Simulation summary

Within HSE12s, AlNb<sub>2</sub>C MAX phase (space group P6<sub>3</sub>/mmc) is found to have a density of states within about 0.4 eV of the Fermi energy of 0.299 states/eV per atom.